derived from HSE06, and from the study of self-trapping (r2SCAN, with the carrier's self-interaction removed) predicts that KAgC₂N₂ (P-31c) has a calculated band gap Eg less the depth of the STH state of 3.28 eV.
derived from HSE06, and from the study of self-trapping (r2SCAN, with the carrier's self-interaction removed) predicts that Ca₁₂Te₄O₂₅ (P1) has a calculated band gap Eg less the depth of the STH state of 2.15 eV.
derived from HSE06, and from the study of self-trapping (r2SCAN, with the carrier's self-interaction removed) predicts that palmierite-type Nb₂Ba₃O₈ (R-3m) has a calculated band gap Eg less the depth of the STH state of 3.53 eV.
derived from HSE06, and from the study of self-trapping (r2SCAN, with the carrier's self-interaction removed) predicts that NaAu(SO4)2 (P21/c) has a calculated band gap Eg less the depth of the STH state of 1.92 eV.
derived from HSE06, and from the study of self-trapping (r2SCAN+rVV10, with the carrier's self-interaction removed) predicts that (NH₄)₂Cd(NH₃)₂(C₂O₄)Cl₂ (P-1) has a calculated band gap Eg less the depth of the STH state of 1.57 eV.
derived from HSE06, and from the study of self-trapping (r2SCAN, with the carrier's self-interaction removed) gives Na₂Te₂O₇ (Imma) a calculated band gap Eg less the depth of the STH state of 0.78 eV.
derived from HSE06, and from the study of self-trapping (r2SCAN+rVV10, with the carrier's self-interaction removed) gives Na₈O₈H₆ (P-1) a calculated band gap Eg less the depth of the STH state of 0.27 eV.